Simulation summary

Q: What does r²SCAN+rVV10 give for S4Se2Ti3 (P3m1)?
A: The magnetic moment per atom is 0.00 μB/atom.

Task: estimate the r²SCAN+rVV10 result for KTlO2 (R-3m).
Answer: magnetic moment per atom 0.00 μB/atom

Task: estimate the r²SCAN result for CaRu2C2 (C2/m).
Answer: magnetic moment per atom 0.00 μB/atom

Task: estimate the r²SCAN+rVV10 result for CuIn5Te8 (C2).
Answer: magnetic moment per atom 0.00 μB/atom

Task: estimate the r²SCAN result for Cs3P7 (P41).
Answer: magnetic moment per atom 0.00 μB/atom

Task: estimate the r²SCAN+U result for CaPrCrO4 (Cmc21) (remark: 4f moments left out).
Answer: magnetic moment per atom 0.00 μB/atom

Task: estimate the r²SCAN result for Ca2InN (Cmcm).
Answer: magnetic moment per atom 0.00 μB/atom

Q: What does PBEsol give for Be2Ni3Si (P-3m1)?
A: The magnetic moment per atom is 0.00 μB/atom.

Q: What does r²SCAN give for HfZrO4 (P-4m2)?
A: The magnetic moment per atom is 0.00 μB/atom.

Q: What does r²SCAN+rVV10 give for GaIn2Na (P4/mmm)?
A: The magnetic moment per atom is 0.00 μB/atom.

Q: What does r²SCAN give for Ba2O7U2 (Imma) (remark: the magnetic order is undecided)?
A: The magnetic moment per atom is 0.00 μB/atom.

Q: What does r²SCAN give for Ti2InC (P63/mmc)?
A: The magnetic moment per atom is 0.00 μB/atom.

Q: What does r²SCAN give for Sb5Sc6Te (P4/mmm)?
A: The magnetic moment per atom is 0.00 μB/atom.

Q: What does r²SCAN give for ScSnZr (P4/nmm)?
A: The magnetic moment per atom is 0.00 μB/atom.

Q: What does r²SCAN give for AlGeTi6 (P-6m2)?
A: The magnetic moment per atom is 0.00 μB/atom.

Task: estimate the r²SCAN result for Ho3O6V (R-3) (remark: 4f moments left out; the magnetic order is undecided).
Answer: magnetic moment per atom 0.20 μB/atom